Relaxed structures from a DFT study of an In vacancy near the interface of Al2O3 on In0.5Ga0.5As(110)

They can include metastable forms and reference structures, such as a clean host or a free molecule. Learned potentials proposed many of the starting structures, and made any amorphous part.

A periodic cell (Al60As54Ga30H4In23O90, charge -1, net moment 2 μB), relaxed in HSE06:
261
Lattice="11.849 0 0 0 12.4576 0 0.4713 -0.3127 30.4117" pbc="T T T"
As 1.619 8.246 0.211
As 7.362 8.26 0.212
As 1.631 -0.004 0.33
As 1.596 4.145 0.286
As 7.796 4.14 0.449
Ga 3.068 6.195 0.536
Ga 9.064 1.918 0.701
Ga 8.895 6.445 0.692
Ga 8.95 10.026 0.75
As 7.738 12.285 0.838
Ga 2.726 10.31 0.866
Ga 2.73 2.107 0.954
H 8.556 12.29 2.117
In 0.188 4.123 2.518
In 6.099 4.172 2.53
In 0.272 8.222 2.469
In 6.066 8.214 2.512
In 0.171 12.383 2.525
As 4.426 6.173 2.614
As 10.428 6.209 2.593
As 4.412 10.27 2.643
As 10.464 2.026 2.686
As 4.445 2.125 2.686
As 10.46 10.255 2.659
In 5.851 12.411 2.742
As 7.658 4.085 4.619
As 1.737 8.225 4.642
As 7.651 8.239 4.62
As 1.704 -0.046 4.668
As 1.691 4.131 4.729
Ga 9.034 6.15 4.678
Ga 3.13 6.165 4.724
Ga 3.052 10.323 4.725
Ga 9.006 10.318 4.689
As 7.617 12.403 4.695
Ga 9.048 2.012 4.788
Ga 3.059 2.051 4.781
In 11.89 0.127 6.717
As 10.537 2.387 6.701
In 6.067 4.114 6.711
As 10.412 6.068 6.729
In 0.11 8.202 6.699
In 6.06 8.25 6.707
As 4.467 10.333 6.737
As 10.411 10.363 6.716
In 6.053 -0.044 6.793
As 4.47 2.035 6.797
As 4.479 6.184 6.767
As 1.543 4.13 8.405
Ga 9.094 2.042 8.679
As 1.708 -0.005 8.755
As 7.681 -0.024 8.825
Ga 2.988 2.157 8.806
As 7.645 4.076 8.803
Ga 3.005 6.079 8.771
Ga 9.025 6.134 8.794
As 1.719 8.242 8.761
As 7.683 8.247 8.761
Ga 3.043 10.347 8.758
Ga 9.022 10.344 8.764
In 0.205 4.092 10.674
In 11.972 -0.02 10.835
As 10.383 2.062 10.826
As 4.449 6.172 10.79
In 6.048 8.237 10.816
In 11.962 8.261 10.828
As 4.484 10.342 10.768
As 10.372 10.348 10.834
In 6.033 -0.004 10.868
As 4.413 2.046 10.872
In 6.034 4.099 10.863
As 10.404 6.15 10.866
Ga 3.104 6.178 12.839
Ga 3.161 10.336 12.839
Ga 8.907 10.366 12.826
As 1.75 -0.074 12.91
Ga 8.995 2.05 12.886
As 1.745 4.103 12.859
Ga 9.005 6.174 12.917
As 7.609 8.234 12.928
As 1.753 8.27 12.879
As 7.583 0.01 12.982
Ga 3.105 2.022 12.982
As 7.602 4.119 12.973
In 11.851 -0.102 14.85
As 10.267 10.302 14.846
As 10.461 2.068 14.901
In 11.956 8.341 14.914
As 4.586 10.404 14.86
In 12.048 4.119 14.963
As 4.365 6.173 14.965
As 10.438 6.189 14.969
In 6 8.221 15.014
As 4.442 2.001 15.136
In 5.975 4.093 15.053
In 6.245 0.01 15.282
Ga 2.604 6.461 16.685
Ga 3.031 10.316 16.725
As 1.606 -0.091 16.917
As 7.875 3.896 16.923
Ga 8.941 10.288 16.922
Ga 2.795 2.03 17.006
Ga 9.009 6.068 16.968
As 1.38 8.498 17.133
Ga 9.494 1.871 17.163
As 7.567 8.098 17.158
As 1.465 4.252 17.294
As 7.822 0.015 17.425
H 3.98 10.431 17.999
H 7.135 3.985 18.241
O 3.576 6.624 18.33
O 10.332 9.961 18.299
O 10.734 2.749 18.411
O 9.948 5.514 18.832
O 3.394 1.442 18.899
Al 11.268 4.354 19.003
O 10.442 0.418 19.112
O 4.98 4.049 19.143
Al 10.993 11.304 19.222
Al 2.098 0.13 19.279
Al 3.787 5.269 19.4
Al 3.861 7.835 19.571
Al 7.041 8.43 19.611
O 5.162 9.014 19.581
Al 9.738 9.082 19.735
O 8.048 9.856 19.696
O 0.803 11.154 19.736
Al 11.14 1.777 19.941
O 8.761 7.64 19.872
Al 4.018 2.667 19.993
O 6.271 11.554 20.072
O 2.782 4.066 20.233
Al 9.001 6.005 20.242
O 1.094 1.345 20.263
Al 4.859 10.602 20.329
O 3.206 11.273 20.257
O 5.936 2.285 20.424
Al 6.234 4.003 20.401
O 2.311 8.364 20.358
O 7.347 5.366 20.536
O 0.757 5.721 20.451
O 4.524 6.486 20.515
Al 1.9 10.099 20.546
O 10.928 3.586 20.687
O 11.288 8.515 20.686
Al 6.318 0.66 20.766
O 10.069 10.697 20.782
Al 8.107 11.182 20.771
Al 0.808 7.394 20.924
O 8.044 0.505 21.13
O 6.694 7.933 21.389
Al 1.671 4.611 21.492
Al 5.933 6.309 21.602
O 10.67 1.202 21.709
O 3.54 2.128 21.678
Al 1.845 1.775 21.785
O 5.443 4.492 21.92
O 9.837 5.911 21.86
Al 11.185 9.921 21.983
O 5.24 0.4 22.081
O 4.979 10.175 22.107
Al 9.013 1.395 22.241
Al 10.229 4.176 22.216
O 1.195 9.943 22.16
O 7.756 10.468 22.402
O 1.13 3.192 22.511
Al 6.453 9.241 22.546
O 8.75 3.13 22.607
O 2.624 5.419 22.735
O 0.577 7.082 22.738
O 1.41 0.496 22.963
Al 4.818 1.956 22.997
Al 10.635 7.132 23
Al 11.464 0.408 23.064
O 5.193 6.579 23.172
O 10.425 8.86 23.195
Al 4.758 11.594 23.241
Al 4.322 5.015 23.341
O 11.044 11.224 23.298
O 8.945 0.422 23.72
O 11.133 4.371 23.71
Al 1.967 9.65 23.726
O 2.894 8.168 23.838
O 6.45 1.953 23.89
Al 1.966 6.606 23.926
O 4.278 3.402 24.046
Al 7.957 11.372 23.953
Al 7.601 3.284 24.112
O 3.204 10.887 24.139
O 4.085 0.722 24.159
O 6.137 8.715 24.179
O 6.259 11.678 24.189
Al 0.465 2.98 24.288
O 11.184 1.542 24.377
Al 4.528 7.633 24.405
Al 2.342 0.556 24.487
O 10.123 6.688 24.62
Al 10.721 10.025 24.601
O 6.934 4.735 24.658
O 3.6 6.014 24.914
O 0.698 9.672 24.917
O 2.061 2.231 24.957
O 8.871 10.267 24.957
Al 9.508 1.267 25.235
Al 6.005 0.653 25.275
Al 11.234 5.322 25.256
O 8.823 2.903 25.352
O 0.908 6.378 25.398
Al 3.695 2.775 25.577
O 12.086 3.826 25.845
Al 6.557 8.489 25.897
O 2.048 -0.203 26.042
O 7.722 0.457 25.96
Al 3.323 11.032 25.981
O 7.53 6.994 26.07
O 4.825 8.155 26.121
Al 9.28 7.014 26.157
O 5.014 1.789 26.335
Al 6.854 5.293 26.288
O 4.937 11.457 26.298
O 10.777 10.301 26.372
Al 3.781 5.599 26.645
O 2.991 3.974 26.736
O 10.209 5.634 26.76
O 2.526 9.704 26.82
Al 0.656 9.934 26.773
Al 8.989 10.085 26.783
O 10.091 1.407 26.882
O 7.141 9.803 26.911
O 5.374 5.422 27.069
Al 1.181 6.8 27.147
Al 8.987 3.035 27.157
Al 1.315 3.651 27.232
O 9.455 8.355 27.279
O 2.899 6.954 27.429
O 7.734 4.292 27.482
Al 3.74 8.557 27.508
O 12.152 8.261 27.582
Al 7.927 0.328 27.725
Al 5.764 10.721 27.678
Al 1.759 0.306 27.84
O 0.947 1.97 27.828
O 0.75 5.245 27.948
O 0.503 11.44 27.96
O 9.079 11.453 27.971
Al 4.964 1.195 28.083
O 3.402 0.522 28.231
O 6.288 -0.138 28.288
Al 11.085 1.841 28.254
O 8.045 1.976 28.272
O 10.405 3.493 28.311
Al 10.862 5.193 28.353
O 4.75 9.567 28.46
Al 10.666 8.239 28.623
Al 10.725 11.467 28.79
Al 6.958 3.304 28.86
O 5.436 2.558 29.01
O 10.514 6.591 29.344
O 10.703 0.686 29.498
O 10.579 9.799 29.485
H 4.592 5.853 29.775

A periodic cell (Al120As108Ga60H8In47O180, charge +3), relaxed in HSE06:
523
Lattice="11.849 12.4576 0 -11.849 12.4576 0 0.4713 -0.3127 30.4117" pbc="T T T"
As 1.667 16.592 0.144
As 1.659 4.143 0.236
As 1.666 8.229 0.195
As 7.333 8.24 0.2
As -4.502 8.263 0.171
As 1.644 20.685 0.187
As -10.179 12.435 0.31
As 1.647 12.437 0.304
As -4.054 16.585 0.438
As 7.815 16.589 0.409
Ga 3.113 6.19 0.54
Ga 3.114 18.648 0.48
Ga -2.961 6.449 0.611
Ga -2.779 14.353 0.632
Ga 9.072 14.352 0.591
Ga -2.916 10.027 0.707
Ga 8.933 10.009 0.71
Ga -2.958 18.9 0.653
Ga -9.089 10.284 0.82
Ga 2.759 10.308 0.819
As -4.117 12.285 0.845
As 7.76 12.269 0.822
Ga 2.778 14.555 0.849
Ga -9.088 14.553 0.917
H -3.284 12.293 2.114
H 8.602 12.288 2.084
In 0.243 16.586 2.344
In 0.177 4.13 2.379
In 0.28 8.239 2.405
In 0.29 20.664 2.425
As -1.402 6.219 2.511
In -5.753 8.198 2.471
In 6.054 8.197 2.495
In -11.664 12.337 2.463
In 0.188 12.368 2.479
In -5.725 16.619 2.512
In 6.117 16.621 2.458
As -1.398 18.649 2.547
As -1.345 2.009 2.576
As -7.401 10.252 2.609
As -1.388 10.255 2.617
As 4.445 10.27 2.61
As -1.346 14.492 2.614
As 4.481 14.57 2.614
As 4.458 18.629 2.577
As -1.383 22.687 2.619
As 4.421 6.139 2.659
In -6.011 12.416 2.718
In 5.884 12.41 2.692
As -7.415 14.601 2.715
Ga -2.788 6.141 4.555
As -4.164 8.215 4.592
As 7.675 8.247 4.577
As 1.753 8.252 4.594
Ga -2.819 10.296 4.64
Ga 9.036 10.329 4.639
As -10.106 12.36 4.605
As 1.746 12.404 4.61
Ga -2.81 14.471 4.641
Ga 9.031 14.514 4.565
As -4.165 16.56 4.622
As 1.71 16.571 4.567
As 7.662 16.562 4.585
Ga -2.777 18.64 4.629
Ga 3.148 18.597 4.649
As 1.758 20.665 4.606
As 1.536 4.113 4.734
Ga 3.06 6.169 4.709
Ga -8.737 10.268 4.679
Ga 3.109 10.337 4.678
As -4.214 12.395 4.659
As 7.658 12.425 4.667
Ga 3.089 14.515 4.679
Ga -8.851 14.485 4.756
As -1.373 2.156 6.641
As -1.374 6.028 6.645
In 0.154 8.204 6.629
As 4.51 6.156 6.717
In -5.75 8.209 6.676
In 6.122 8.274 6.672
As -7.338 10.299 6.712
As -1.438 10.289 6.697
As 4.512 10.339 6.709
In -11.681 12.446 6.659
In 0.16 12.384 6.68
As -1.44 14.458 6.709
As 4.473 14.488 6.742
In -5.704 16.549 6.745
In 0.148 16.549 6.664
In 6.081 16.549 6.685
As -1.436 18.639 6.71
As 4.488 18.613 6.719
In 0.148 20.723 6.657
As -1.438 22.83 6.7
As 0.163 4.096 6.833
In -5.744 12.373 6.765
In 6.091 12.434 6.757
As -7.367 14.495 6.762
As -4.123 8.204 8.739
Ga -2.784 6.106 8.76
Ga 3.422 6.691 8.791
As 7.693 8.256 8.77
As 1.699 8.368 8.755
Ga -8.71 10.208 8.757
Ga -2.791 10.304 8.766
Ga 9.056 10.347 8.768
Ga 3.14 10.426 8.755
As -10.141 12.277 8.788
As -4.16 12.39 8.836
As 1.728 12.443 8.777
As 7.718 12.444 8.802
Ga -2.766 14.449 8.805
Ga 3.104 14.508 8.816
Ga 9.068 14.533 8.76
As -4.117 16.544 8.8
As 7.658 16.545 8.79
As 1.713 16.551 8.773
Ga -2.77 18.648 8.801
Ga 3.102 18.598 8.765
As 1.718 20.659 8.754
Ga -8.428 13.965 8.868
In -5.736 8.194 10.826
As -7.317 10.292 10.782
As -1.454 10.34 10.836
As 4.532 10.349 10.781
As 4.487 18.615 10.806
As -1.457 22.772 10.838
In 0.177 -0.102 10.925
As -1.468 1.95 10.87
As -1.447 6.226 10.863
As 4.517 6.154 10.856
In 0.177 8.298 10.902
In 6.12 8.273 10.863
In -5.741 12.373 10.927
In 0.165 12.414 10.882
In 6.096 12.457 10.888
As -1.444 14.48 10.898
As 4.461 14.483 10.899
In -5.705 16.539 10.858
In 0.166 16.541 10.893
In 6.068 16.541 10.893
As -1.433 18.62 10.89
In 0.161 20.7 10.864
As -7.351 14.483 10.96
In -0.11 4.077 11.288
As 1.852 4.088 12.949
Ga 3.134 6.234 12.905
As -4.218 8.232 12.949
As 1.792 8.298 12.929
Ga -8.638 10.276 12.863
Ga -2.898 10.343 12.855
Ga 8.947 10.347 12.856
Ga 3.213 10.363 12.862
As 1.778 12.381 12.941
Ga 3.144 18.616 12.874
As 1.784 20.698 12.905
Ga -2.85 6.177 12.98
As 7.644 8.224 12.969
As -10.065 12.323 12.968
As -4.225 12.437 13.032
As 7.603 12.43 13.013
Ga -2.829 14.48 12.975
Ga 3.142 14.464 13.025
Ga 8.983 14.467 12.998
As 1.785 16.546 12.954
As -4.216 16.56 13
As 7.634 16.56 12.99
Ga -2.817 18.62 12.96
Ga -8.717 14.388 13.07
As -1.56 10.297 14.865
As -7.232 10.382 14.87
As 4.616 10.397 14.872
In 0.027 12.348 14.892
In 11.864 12.323 14.916
In 0.117 20.767 14.935
As -1.562 22.732 14.865
As -1.366 2.039 14.972
As -1.391 6.17 14.991
As 4.415 6.164 14.989
In 0.105 8.331 14.954
As -1.373 14.504 14.984
In 0.213 16.555 15.045
As -1.399 18.622 15
As 4.411 18.616 14.98
In 0.211 4.096 15.053
In -5.819 8.203 15.054
In 6.031 8.221 15.058
In -5.809 16.544 15.112
In 6.033 16.543 15.114
As -7.361 14.461 15.168
As 4.479 14.465 15.155
In -5.594 12.443 15.32
In 6.248 12.464 15.318
Ga 2.63 6.453 16.7
Ga -8.8 10.292 16.727
Ga 3.048 10.314 16.73
Ga 2.632 18.9 16.696
Ga -2.917 10.27 16.937
Ga 8.931 10.264 16.937
As -10.185 12.365 16.911
As 1.655 12.374 16.913
Ga -2.823 6.032 17.022
Ga -9.028 14.496 17.036
Ga 2.822 14.504 17.033
As -3.924 16.304 16.97
As 7.932 16.302 16.964
Ga -2.823 18.491 17.023
As 1.405 8.492 17.137
As 1.399 20.94 17.13
As -4.26 8.079 17.174
As 7.583 8.076 17.18
As 1.509 4.259 17.315
Ga -2.244 14.227 17.314
Ga 9.605 14.234 17.315
As 1.501 16.716 17.323
As -4.027 12.445 17.442
As 7.829 12.447 17.432
H -7.838 10.409 17.979
H 4.013 10.415 17.981
H -4.746 16.458 18.23
H 7.117 16.453 18.229
O 3.59 6.631 18.339
O -1.521 9.988 18.295
O 3.591 19.091 18.336
O -1.521 22.444 18.296
O -1.033 2.823 18.452
O -1.044 15.279 18.459
O -1.886 5.546 18.853
O -8.455 13.916 18.898
O 3.393 13.914 18.902
O -1.887 18.003 18.855
O -1.376 12.943 19.022
O 10.48 12.944 19.017
Al -0.524 4.439 19.108
O -6.864 16.518 19.15
O 4.981 16.518 19.149
Al -0.522 16.894 19.106
Al -0.877 11.342 19.22
Al 10.971 11.341 19.221
Al -9.752 12.591 19.291
Al 2.096 12.595 19.292
Al 3.806 5.285 19.423
Al 3.797 17.741 19.417
Al 3.855 7.847 19.585
Al -4.819 8.444 19.628
Al 7.031 8.444 19.63
O -6.691 9.023 19.583
O 5.157 9.024 19.583
Al 3.855 20.304 19.583
Al -2.12 9.103 19.731
O -3.809 9.872 19.69
O 8.041 9.872 19.69
O 0.785 11.179 19.723
Al -2.119 21.56 19.733
O 0.786 23.637 19.722
O -3.099 7.659 19.869
O -3.098 20.117 19.873
Al -0.683 1.818 19.961
Al -0.688 14.277 19.966
Al -7.83 15.14 20
Al 4.014 15.141 20.003
O -5.592 11.564 20.076
O 6.257 11.565 20.072
O 2.771 4.088 20.227
O -8.659 11.266 20.238
O 3.189 11.266 20.239
O 2.771 16.545 20.235
O 1.102 1.358 20.269
Al -2.865 6.027 20.253
O 2.28 8.359 20.34
Al -7.001 10.608 20.34
Al 4.847 10.61 20.338
O 1.098 13.816 20.273
Al -2.86 18.485 20.258
O 2.281 20.817 20.341
O 0.695 5.693 20.404
O -5.921 14.751 20.427
O 5.925 14.752 20.429
Al -5.613 16.467 20.417
Al 6.23 16.468 20.415
O 0.696 18.153 20.41
O -4.512 5.379 20.536
O 4.519 6.506 20.532
Al 1.871 10.101 20.531
O -4.508 17.836 20.541
O 4.515 18.961 20.53
Al 1.871 22.558 20.531
O -0.926 3.599 20.736
O -0.578 8.534 20.669
O -0.925 16.058 20.741
O -0.576 20.993 20.67
O -1.787 10.738 20.767
O 10.064 10.739 20.768
Al -3.771 11.192 20.778
Al 8.076 11.192 20.777
Al -5.547 13.127 20.778
Al 6.3 13.128 20.774
Al 0.772 7.387 20.896
Al 0.774 19.846 20.901
O -3.816 12.975 21.119
O 8.032 12.975 21.111
O -5.161 7.944 21.397
O 6.689 7.945 21.398
Al 1.652 4.614 21.492
Al 1.651 17.071 21.497
Al 5.931 6.32 21.616
Al 5.926 18.778 21.615
O -1.194 13.644 21.686
O 10.657 13.641 21.679
O -8.312 14.602 21.677
O 3.533 14.601 21.68
Al 1.848 1.784 21.797
Al 1.843 14.242 21.802
O -2.035 5.928 21.866
O -6.414 16.96 21.924
O 5.434 16.962 21.925
O -2.033 18.385 21.873
Al -0.68 9.944 21.98
Al -0.68 22.399 21.981
O 1.176 9.956 22.148
O -6.886 10.18 22.11
O 4.963 10.18 22.108
O -6.631 12.862 22.084
O 5.217 12.861 22.082
O 1.177 22.415 22.149
Al -1.657 4.195 22.24
Al -2.849 13.86 22.238
Al 9.003 13.858 22.23
Al -1.653 16.651 22.247
O -4.108 10.478 22.405
O 7.741 10.48 22.405
O 1.128 3.2 22.515
O 1.126 15.659 22.523
Al -5.41 9.25 22.556
Al 6.439 9.252 22.556
O -3.119 15.592 22.615
O 8.73 15.59 22.606
O 2.611 5.438 22.715
O 0.556 7.068 22.703
O 2.609 17.896 22.719
O 0.557 19.529 22.708
Al -1.231 7.147 22.998
O -10.447 12.96 22.961
O 1.399 12.96 22.966
Al -7.045 14.422 23.002
Al 4.802 14.423 23.001
Al -1.23 19.603 23.005
Al -0.397 12.875 23.06
Al 11.455 12.872 23.052
O 5.183 6.589 23.179
O -1.435 8.875 23.186
Al -7.108 11.598 23.246
Al 4.739 11.598 23.242
O 5.18 19.048 23.179
O -1.435 21.331 23.188
Al 4.309 5.026 23.341
O -0.821 11.236 23.298
O 11.029 11.236 23.299
Al 4.306 17.484 23.342
O -0.729 4.383 23.71
Al 1.946 9.66 23.715
O -2.921 12.889 23.717
O 8.928 12.888 23.708
O -0.73 16.838 23.723
Al 1.946 22.119 23.717
O 2.871 8.178 23.829
O 2.871 20.637 23.832
Al 1.95 6.615 23.912
O -5.418 14.415 23.893
O 6.43 14.415 23.889
Al 1.949 19.073 23.917
Al -3.91 11.384 23.959
Al 7.938 11.385 23.961
O -7.591 15.869 24.044
O 4.259 15.87 24.047
O -8.663 10.895 24.134
O 3.187 10.892 24.132
Al -4.272 15.748 24.119
Al 7.578 15.746 24.109
O -5.733 8.728 24.185
O 6.117 8.728 24.184
O -5.611 11.681 24.195
O 6.236 11.679 24.193
O -7.778 13.19 24.167
O 4.073 13.187 24.165
Al 0.45 2.99 24.285
Al 0.452 15.448 24.3
O -0.684 1.557 24.355
Al 4.507 7.647 24.401
O -0.685 14.014 24.367
Al 4.507 20.104 24.404
Al -9.52 13.021 24.487
Al 2.33 13.022 24.488
O -1.741 6.703 24.614
Al -1.145 10.037 24.601
O -1.74 19.16 24.621
Al -1.145 22.495 24.602
O -4.944 17.195 24.668
O 6.917 17.2 24.652
O 3.579 6.023 24.908
O 0.68 9.682 24.913
O 3.577 18.482 24.91
O 0.68 22.141 24.915
O 2.043 2.236 24.965
O -2.993 10.274 24.958
O 8.857 10.276 24.958
O 2.046 14.693 24.966
Al -0.632 5.334 25.249
Al -2.356 13.736 25.228
Al 9.495 13.734 25.216
Al -5.864 13.12 25.274
Al 5.982 13.121 25.268
O 8.805 15.365 25.344
Al -0.63 17.788 25.261
O 0.891 6.39 25.386
O -3.047 15.369 25.356
O 0.889 18.85 25.389
Al -8.167 15.239 25.575
Al 3.679 15.245 25.579
O 0.216 3.835 25.842
Al -5.313 8.496 25.899
Al 6.535 8.494 25.899
O 7.7 12.915 25.948
O 0.224 16.294 25.858
Al -8.543 11.026 25.971
Al 3.306 11.023 25.968
O -9.813 12.256 26.038
O 2.038 12.255 26.038
O -4.148 12.918 25.957
O -4.341 7 26.068
Al -2.593 7.022 26.145
O -7.045 8.165 26.124
O 4.802 8.165 26.122
O -4.344 19.456 26.072
Al -2.596 19.477 26.148
O -6.938 11.462 26.31
O 4.909 11.461 26.31
O -6.85 14.254 26.344
O 4.998 14.255 26.34
Al -5.021 17.757 26.295
Al 6.833 17.757 26.28
O -1.089 10.309 26.381
O -1.088 22.769 26.383
Al 3.768 5.61 26.637
Al 3.767 18.068 26.639
O 2.981 3.984 26.732
O -1.662 5.644 26.749
O 2.978 16.444 26.738
O 2.506 9.707 26.821
Al 0.643 9.942 26.766
Al -2.884 10.091 26.78
Al 8.965 10.089 26.779
O -1.67 18.097 26.756
O 2.506 22.167 26.823
Al 0.644 22.398 26.768
O -4.729 9.807 26.918
O 7.119 9.806 26.917
O -1.78 13.865 26.88
O 10.076 13.862 26.865
O 5.353 5.434 27.088
Al 1.169 6.806 27.132
Al 8.965 15.494 27.144
O 5.357 17.882 27.071
Al 1.169 19.268 27.134
Al 1.307 3.661 27.213
Al -2.889 15.496 27.158
Al 1.308 16.123 27.245
O -2.416 8.36 27.273
O -2.416 20.817 27.274
O 2.883 6.958 27.434
O 2.884 19.417 27.433
Al 3.722 8.562 27.507
O -4.144 16.749 27.492
O 7.711 16.748 27.475
Al 3.723 21.02 27.509
O 0.293 8.266 27.583
O 0.291 20.726 27.583
Al -6.109 10.722 27.684
Al 5.739 10.721 27.683
Al -3.948 12.788 27.718
Al 7.897 12.785 27.709
O 0.936 1.982 27.82
Al -10.103 12.779 27.803
Al 1.744 12.78 27.805
O 0.927 14.433 27.821
O 0.737 5.251 27.942
O 0.727 17.722 27.947
O -2.794 11.458 27.974
O 0.489 11.459 27.957
O 9.054 11.459 27.97
O 0.49 23.918 27.963
Al -6.906 13.651 28.085
Al 4.944 13.653 28.078
Al -0.774 1.85 28.22
Al -0.78 14.309 28.236
O -1.464 3.496 28.302
Al -1.001 5.195 28.327
O -5.582 12.321 28.297
O 6.267 12.321 28.293
O -8.476 12.999 28.252
O 3.372 13.011 28.254
O -3.825 14.433 28.278
O 8.029 14.431 28.264
O -1.469 15.956 28.318
Al -1.008 17.657 28.337
O -7.126 9.572 28.48
O 4.723 9.57 28.478
Al -1.2 8.246 28.6
Al -1.2 20.699 28.602
Al -1.141 11.474 28.76
Al 10.704 11.469 28.757
Al 6.933 15.758 28.835
Al -4.922 15.756 28.853
O -6.437 15.002 29.042
O 5.42 15.004 29.033
O -1.348 6.591 29.333
O -1.36 19.051 29.344
O -1.284 9.805 29.476
O -1.17 13.159 29.497
O 10.684 13.162 29.483
O -1.291 22.257 29.476
H 4.695 5.856 29.839
H 4.67 18.346 29.753
